According to revPBE, Cs2SnPbI6 [Pmn2_1] (remark: doubtful: it includes the strain energy of another functional's geometry) has a ΔE_mix vs. Pnma CsPbI3 and Pnma CsSnI3 of 0.116 meV/atom.